Pca21-phase ZrO2 with magnesium on 3.12% of its cation sites, 1.56% of its O sites vacant to compensate and a further 1.56% vacant without compensation (no applied stress, one quasirandom Zr31MgO62 supercell, single-domain homogeneous reversal, Pbcm-mediated, O crossing from one side of the cation planes to the other) was studied in HSE06 on r2SCAN+rVV10 geometries (remark: not checked against measurements), where its activation barrier for ferroelectric switching equals 154.0 meV per formula unit.
Within HSE06 on r2SCAN+rVV10 geometries, wurtzite-type AlN with magnesium substituted on 16.7% and hafnium on 16.7% of the cation sites ((0001) film, -1% biaxial strain, Al32Mg8Hf8N48 SQS cell, homogeneous polarization switching via the h-BN-like structure) (remark: not checked against measurements) is found to have an activation barrier for ferroelectric switching of 325.9 meV per formula unit.
polar Pca2₁ HfO2 with cation-site fractions of 6.25% Y and 6.25% V (no applied stress, one quasirandom Hf28Y2V2O64 supercell, single-domain homogeneous reversal, Pbcm-mediated, O crossing from one side of the cation planes to the other) was studied in r2SCAN+rVV10 (remark: not checked against measurements), where its activation barrier for ferroelectric switching equals 134.5 meV per formula unit, its energy of the switched state referenced to the as-built state, dopants staying on the same sites equals 6.6 meV per formula unit and its half the switched polarization along c equals 74.1 μC/cm².
Within HSE06 on r2SCAN+rVV10 geometries, polar orthorhombic (Pca21) Hf0.5Zr0.5O2 with Ga on 12.5% of the cation sites and compensating vacancies on 3.12% of the O sites ((001) layer under equibiaxial strain of +2%, one Hf14Zr14Ga4O62 special quasi-random cell, domain-wall-free switching through Pbcm with oxygen displaced across the cation layers) (remark: not checked against measurements; the polar phase is strongly distorted; includes an atom's hop to another site) is found to have an activation barrier for ferroelectric switching of 204.0 meV per formula unit.
polar Pca2₁ Hf0.5Zr0.5O2 with cation-site fractions of 6.25% Al and 6.25% Ta ((001) epitaxial film, biaxial strain of -2%, alloy modelled by one Hf14Zr14Al2Ta2O64 SQS, spatially uniform switching where the spacer layers turn polar and the polar layers turn into spacers) was studied in r²SCAN (remark: not checked against measurements), where its activation barrier for ferroelectric switching equals 68.9 meV per formula unit, its energy of the switched state referenced to the as-built state, dopants staying on the same sites equals 10.1 meV per formula unit and its half the switched polarization along c equals 54.9 μC/cm².
Within r2SCAN+rVV10, polar orthorhombic (Pca21) Hf0.75Zr0.25O2 with Al on 6.25% of the cation sites and compensating vacancies on 1.56% of the O sites (stress-free, one quasi-random Hf23Zr7Al2O63 cell, uniform polarization reversal through the tetragonal structure) (remark: not checked against measurements; the tetragonal structure is distorted) is found to have an activation barrier for ferroelectric switching of 54.7 meV per formula unit, an energy of the switched state referenced to the as-built state, dopants staying on the same sites of 37.4 meV per formula unit and a half the switched polarization along c of 43.9 μC/cm².
polar orthorhombic (Pca21) Hf0.5Zr0.5O2 with Ca on 3.12% of the cation sites and Ta on 6.25% of the cation sites (stress-free, one quasi-random Zr15Hf14Ta2CaO64 cell, uniform polarization reversal through the tetragonal structure) was studied in GGA-PBEsol (remark: not checked against measurements), where its activation barrier for ferroelectric switching equals 53.4 meV per formula unit, its energy of the switched state referenced to the as-built state, dopants staying on the same sites equals -3.8 meV per formula unit and its half the switched polarization along c equals 54.6 μC/cm².
anion-doped polar o-Hf0.5Zr0.5O2 with 1.56% of the anion sites occupied by C and 1.56% of the O sites vacant as charge compensation (0 GPa, one Hf16Zr16CO62 quasirandom supercell, lowest of the unconstrained ferroelectric switching paths found, 32 formula units) was studied in r2SCAN+rVV10 (remark: not checked against measurements), where its activation barrier for ferroelectric switching equals 30.7 meV per formula unit.
Within GGA-PBEsol, wurtzite-type GaN with beryllium substituted on 12.5% and silicon on 12.5% of the cation sites (0 GPa, one Ga36Be6Si6N48 quasirandom supercell, lowest of the unconstrained ferroelectric switching paths found, 48 formula units) (remark: not checked against measurements) is found to have an activation barrier for ferroelectric switching of 93.4 meV per formula unit.
Within HSE06 on r2SCAN+rVV10 geometries, wurtzite-type AlN containing Si at 6.25% of cation sites and charge-balancing cation vacancies at 2.08% of cation sites ((0001) film, +2% biaxial strain, Al44Si3N48 SQS cell, homogeneous polarization switching via the h-BN-like structure) (remark: not checked against measurements) is found to have an activation barrier for ferroelectric switching of 269.1 meV per formula unit.
Within r2SCAN+rVV10, polar orthorhombic (Pca21) HfO2 with Sr on 6.25% of the cation sites and compensating vacancies on 3.12% of the O sites ((001) film, biaxial strain ε = +2%, one Hf30Sr2O62 quasirandom cell, lowest-lying unconstrained +P to −P path found, 32 f.u.) (remark: not checked against measurements; the path passes a structure below both polar states) is found to have an activation barrier for ferroelectric switching of 29.7 meV per formula unit.
polar orthorhombic (Pca21) HfO2 with Gd on 6.25% of the cation sites and compensating vacancies on 1.56% of the O sites (+1% biaxially strained (111) film, disorder represented by a single Hf30Gd2O63 SQS, concerted polarization flip along the tetragonal pathway) was studied in r2SCAN+rVV10 (remark: not checked against measurements), where its activation barrier for ferroelectric switching equals 66.8 meV per formula unit, its energy of the switched state referenced to the as-built state, dopants staying on the same sites equals 21.4 meV per formula unit, its half the switched polarization along c equals 46.9 μC/cm² and its spontaneous polarization along the film normal equals 27.0 μC/cm².
polar orthorhombic (Pca21) ZrO2 with Ca on 6.25% of the cation sites and compensating vacancies on 3.12% of the O sites ((001) layer under equibiaxial strain of 0%, one Zr30Ca2O62 special quasi-random cell, domain-wall-free switching through Pbcm with oxygen displaced across the cation layers) was studied in GGA-PBEsol (remark: not checked against measurements; the polar phase is strongly distorted), where its activation barrier for ferroelectric switching equals 161.6 meV per formula unit, its energy of the switched state referenced to the as-built state, dopants staying on the same sites equals 9.5 meV per formula unit and its half the switched polarization along c equals 77.6 μC/cm².
ZrO2:Sn (Pca2₁, Sn on 6.25% of cation sites) ((001) layer under equibiaxial strain of 0%, one Zr30Sn2O64 special quasi-random cell, domain-wall-free switching through Pbcm with oxygen displaced across the cation layers) was studied in HSE06 on r2SCAN+rVV10 geometries (remark: not checked against measurements), where its activation barrier for ferroelectric switching equals 167.8 meV per formula unit.
Within r2SCAN+rVV10, wurtzite GaN with Ca on 16.7% of the cation sites and Sn on 16.7% of the cation sites (stress-free, one quasi-random Ga32Ca8Sn8N48 cell, uniform polarization reversal through the layered hexagonal structure) (remark: not checked against measurements) is found to have an activation barrier for ferroelectric switching of 316.0 meV per formula unit, an energy of the switched state referenced to the as-built state, dopants staying on the same sites of -2.7 meV per formula unit and a half the switched polarization along c of 119.7 μC/cm².
Within HSE06 on r2SCAN+rVV10 geometries, wurtzite GaN with Mg on 8.33% of the cation sites and Si on 8.33% of the cation sites ((0001) film at 0% biaxial strain, one quasi-random Ga40Mg4Si4N48 cell, uniform polarization reversal through the layered hexagonal structure) (remark: not checked against measurements) is found to have an activation barrier for ferroelectric switching of 547.6 meV per formula unit.
wurtzite-type GaN with calcium substituted on 16.7% and titanium on 16.7% of the cation sites ((0001) film, biaxial strain ε = +2%, one Ga32Ca8Ti8N48 quasirandom cell, lowest-lying unconstrained +P to −P path found, 48 f.u.) was studied in r2SCAN+rVV10 (remark: not checked against measurements), where its activation barrier for ferroelectric switching equals 73.4 meV per formula unit.
wurtzite-type ZnO with sodium substituted on 4.17% and yttrium on 4.17% of the cation sites (0 GPa, one Zn44Na2Y2O48 quasirandom supercell, spatially uniform +P to −P switching through P6_3/mmc) was studied in DFT-LDA (remark: not checked against measurements), where its activation barrier for ferroelectric switching equals 97.7 meV per formula unit, its energy of the switched state referenced to the as-built state, dopants staying on the same sites equals 4.2 meV per formula unit and its half the switched polarization along c equals 83.0 μC/cm².
wurtzite AlN with Mg on 6.25% of the cation sites and Mo on 2.08% of the cation sites (stress-free, one quasi-random Al44Mg3MoN48 cell, uniform polarization reversal through the layered hexagonal structure) was studied in HSE06 on r2SCAN+rVV10 geometries (remark: not checked against measurements), where its activation barrier for ferroelectric switching equals 178.5 meV per formula unit.
polar Pca2₁ ZrO2 with cation-site fractions of 3.12% Ge and 3.12% Ce (no applied stress, one quasirandom Zr30GeCeO64 supercell, single-domain homogeneous reversal, Pbcm-mediated, O crossing from one side of the cation planes to the other) was studied in HSE06 on r2SCAN+rVV10 geometries (remark: not checked against measurements), where its activation barrier for ferroelectric switching equals 169.9 meV per formula unit.
polar Pca2₁ Hf0.5Zr0.5O2 with cation-site fractions of 3.12% Ge and 3.12% Ti (0 GPa, one Hf15Zr15GeTiO64 quasirandom supercell, lowest of the unconstrained ferroelectric switching paths found, 32 formula units) was studied in r2SCAN+rVV10 (remark: not checked against measurements; may be too low; the saddle is unconfirmed), where its activation barrier for ferroelectric switching equals 25.7 meV per formula unit.
Within GGA-PBEsol, polar orthorhombic (Pca21) ZrO2 with La on 6.25% of the cation sites and compensating vacancies on 1.56% of the O sites ((001) film at 0% biaxial strain, one quasi-random Zr30La2O63 cell, uniform polarization reversal with oxygen crossing the cation planes, through Pbcm) (remark: not checked against measurements) is found to have an activation barrier for ferroelectric switching of 129.1 meV per formula unit, an energy of the switched state referenced to the as-built state, dopants staying on the same sites of 4.5 meV per formula unit and a half the switched polarization along c of 65.9 μC/cm².
Within GGA-PBEsol, polar orthorhombic (Pca21) HfO2 with Sr on 3.12% of the cation sites, compensating vacancies on 1.56% of the O sites and uncompensated vacancies on 1.56% of the O sites (stress-free, one quasi-random Hf31SrO62 cell, uniform polarization reversal with the polar and spacer layers swapping roles) (remark: not checked against measurements; another path to the same state is lower) is found to have an activation barrier for ferroelectric switching of 100.9 meV per formula unit.
Within GGA-PBEsol, polar Pca2₁ HfO2 with cation-site fractions of 6.25% Ba and 6.25% W (unstressed, one Hf28Ba2W2O64 SQS, uniform polarization inversion, polar → tetragonal → reversed polar) (remark: not checked against measurements) is found to have an activation barrier for ferroelectric switching of 25.0 meV per formula unit, an energy of the switched state referenced to the as-built state, dopants staying on the same sites of -14.9 meV per formula unit and a half the switched polarization along c of 49.9 μC/cm².
Within DFT-LDA, wurtzite-type AlN with beryllium substituted on 4.17% and titanium on 4.17% of the cation sites (0 GPa, one Al44Be2Ti2N48 quasirandom supercell, lowest of the unconstrained ferroelectric switching paths found, 48 formula units) (remark: not checked against measurements) is found to have an activation barrier for ferroelectric switching of 84.5 meV per formula unit.
polar orthorhombic (Pca21) ZrO2 with Ga on 6.25% of the cation sites and compensating vacancies on 1.56% of the O sites ((001) film at -1% biaxial strain, one quasi-random Zr30Ga2O63 cell, lowest unconstrained path found for polarization reversal in 32 formula units) was studied in GGA-PBEsol (remark: not checked against measurements), where its activation barrier for ferroelectric switching equals 25.5 meV per formula unit.
wurtzite GaN with Li on 4.17% of the cation sites and Hf on 8.33% of the cation sites (stress-free, one quasi-random Ga42Hf4Li2N48 cell, lowest unconstrained path found for polarization reversal in 48 formula units) was studied in HSE06 on r2SCAN+rVV10 geometries (remark: not checked against measurements), where its activation barrier for ferroelectric switching equals 86.4 meV per formula unit.
polar orthorhombic (Pca21) HfO2 with Sc on 6.25% of the cation sites and compensating vacancies on 1.56% of the O sites ((111) film at +1% biaxial strain, one quasi-random Hf30Sc2O63 cell, uniform polarization reversal with oxygen crossing the cation planes, through Pbcm) was studied in HSE06 on r2SCAN+rVV10 geometries (remark: not checked against measurements), where its activation barrier for ferroelectric switching equals 197.7 meV per formula unit.
polar orthorhombic (Pca21) Hf0.5Zr0.5O2 with Cr on 12.5% of the cation sites and compensating vacancies on 3.12% of the O sites (stress-free, one quasi-random Hf14Zr14Cr4O62 cell, uniform polarization reversal with oxygen crossing the cation planes, through Pbcm) was studied in r2SCAN+rVV10 (remark: not checked against measurements), where its activation barrier for ferroelectric switching equals 179.8 meV per formula unit, its energy of the switched state referenced to the as-built state, dopants staying on the same sites equals 21.5 meV per formula unit and its half the switched polarization along c equals 77.8 μC/cm².
Within DFT-LDA, polar orthorhombic (Pca21) Hf0.5Zr0.5O2 with N on 3.12% of the anion sites and compensating vacancies on 1.56% of the O sites ((111) film at 0% biaxial strain, one quasi-random Hf16Zr16O61N2 cell, uniform polarization reversal with the polar and spacer layers swapping roles) (remark: not checked against measurements) is found to have an activation barrier for ferroelectric switching of 62.2 meV per formula unit, an energy of the switched state referenced to the as-built state, dopants staying on the same sites of 37.3 meV per formula unit and a half the switched polarization along c of 53.8 μC/cm².
wurtzite Al0.75Sc0.25N with Hf on 6.25% of the cation sites and compensating vacancies on 2.08% of the cation sites ((0001) film at -1% biaxial strain, one quasi-random Al32Sc12Hf3N48 cell, lowest unconstrained path found for polarization reversal in 48 formula units) was studied in r2SCAN+rVV10 (remark: not checked against measurements), where its activation barrier for ferroelectric switching equals 64.9 meV per formula unit.
Within r2SCAN+rVV10, wurtzite-type GaN with calcium substituted on 16.7% and hafnium on 16.7% of the cation sites ((0001) film, 0% biaxial strain, Ga32Ca8Hf8N48 SQS cell, homogeneous polarization switching via the h-BN-like structure) (remark: not checked against measurements) is found to have an activation barrier for ferroelectric switching of 338.3 meV per formula unit, an energy of the switched state referenced to the as-built state, dopants staying on the same sites of -2.9 meV per formula unit and a half the switched polarization along c of 114.3 μC/cm².